* MgO (space group Fm-3m), Br on O's site: DD-RSH-CAM (remark: a further charge may be stable; this method missed its lab check) highest stable charge state 1 e, lowest stable charge state 0.00 e
* cristobalite-like GeSe2 (space group I-42d), N on Se's site: r2SCAN+rVV10 with HSE06 band edges (remark: a further charge may be stable; this method missed its lab check) highest stable charge state 0.00 e, lowest stable charge state -1 e
* neutral complex [Ag(C₃H₄N₂)(OH)] in water, linear, singlet, ligand bound by 1 ring N, protonated at ring N; ligand, in any protonation state: pyrazole: ωB97M-V/SMD//B3LYP-D4 with no outer waters ε_HOMO -9.378 eV, lowest unoccupied molecular orbital (LUMO) energy (state may be diffuse) 0.803 eV, continuum-model energy of solvation -98.1 kJ mol⁻¹, μ 12.13 D
* amorphous SiO₂ surface carrying 4.1 × 10¹⁴ OH/cm², band of the umbrella of CH3 bonded to O (mixed with the scissor of CH2 bonded to two C; 3 modes per cell) at the reacting site after the step O-H* + Si(nPr)(OMe)3 → O-Si(nPr)(OMe)2* + MeOH, supercell cross-section 1.5 nm²: r2SCAN+rVV10 (remark: such values missed their lab check in r2SCAN+rVV10; one small patch, and a learned potential made the glass; the product may have lower forms) harmonic vibrational frequency (intensity-weighted average) 1476 1/cm, harmonic wavenumber ν̃ of the deuterated analogue (D instead of H) 1100 1/cm
* Si–C acid hydrolysis by H₃O⁺(aq) in SiC or SiCO modeled as a Si(CH₂SiH₃)₂(OH)-CH₂SiH₃ cluster, with 3 extra water molecules treated explicitly, 1 mol L⁻¹ etchant, via a dissociative pathway: r2SCAN-D4/SMD//B3LYP-D4 (remark: this method missed its lab check; probably too high, as the hydronium must stay beside the bond) largest free energy barrier at 25 °C measured from the reactants or any preceding minimum 142.6 kJ mol⁻¹, common logarithm of the transition-state theory (TST) rate per bond per second in 1 molar etchant at 25 °C -12.2
* interstitial O in amorphous In-Ga-Zn-O with an In:Ga:Zn atomic ratio of 1:3:2, at a site where it rests at charge 0 as a peroxide ion, with O bonded to Ga at 1.88 Å, Zn at 2.08 Å, and O bonded to Ga at 1.84 Å, Fermi level at the conduction band minimum, against ½O2: r2SCAN meta-GGA (remark: a learned potential made the glass; not checked against measurements, and a related check on crystals missed; one site in one model) formation energy in charge state 0 1.07 eV, formation energy in charge state -2 -1.16 eV
* Mo(C2H4)Cp2Cl adsorbed on Mo(110): rev-vdW-DF2 (remark: some starts fell apart, so it may be short-lived) Mo–H bond distance in the adsorbate 2.17 angstrom, Mo–Cl bond distance in the adsorbate 2.68 angstrom
* a-SiBCN containing 8 at.% H (Si₂₈B₂₄N₅₄C₈H₁₀ cell), reaction Si-C + H2 → Si-H + H-C of one molecule with one Si-C bond, at one 1.77 Å bond picked for a low transition state and for a low product, with the attacked Si bonded to 2 N and 1 C, and the leaving C to 1 B and 2 Si at angles of 110° and 117° to the bond: r2SCAN+rVV10 (remark: this method missed its lab check on reaction energies; the glass is a bond-switching model; other bonds change too; this glass's gap and easiest reactions may be those of defects; the attacked bond doesn't fully break) ΔG of reaction at 25 °C, 1 bar per gas -1.44 eV, ΔG of reaction at 400 °C, 1 bar per gas -0.91 eV, ΔG of reaction at 900 °C, 1 bar per gas -0.19 eV
* gas-phase electron-impact dissociative ionization e + GaCl(OH) → GaCl⁺ + OH + 2e: PBE0-D3(BJ)//ωB97X-D3(BJ) (remark: not checked against measurements) minimum energy thermochemically required for the reaction at 0 K 11.85 eV
* hexagonal tantalum nitride (space group P-6m2), WC-type, uniaxial tension along [0001], other stress components relaxed: r2SCAN meta-GGA σ_true (tension, ε = 15%) 87.6 GPa
* a-SiOCN containing 11 at.% H (Si₄₀O₄₀N₁₈C₁₀H₁₄ cell), reaction Si-N + H2 → Si-H + H-N of one molecule with one Si-N bond, at one 1.73 Å bond picked for a low transition state, with the attacked Si bonded to 2 O, 1 N and 1 C, and the leaving N to 3 Si at angles of 107° and 135° to the bond, in the product: r2SCAN+rVV10 (remark: the glass is a bond-switching model; the attacked bond doesn't fully break) interatomic distance from the attacked Si center to the leaving-group N 2.05 angstrom, distance of the molecule's attacking hydrogen atom from the attacked silicon atom 1.51 angstrom, attacking hydrogen–transferred hydrogen separation 2.13 angstrom, separation between the departing nitrogen and the hydrogen being transferred 1.02 angstrom
* interstitial O at the Σ3 (111)[1-10] symmetric tilt grain boundary in CsCl-type RuAl, boundary loaded with 1.62 solute atoms per nm²: GGA-PBEsol (remark: not checked against measurements) E_seg at the most stable site vs. the same site type in bulk RuAl (negative if bound) -0.88 eV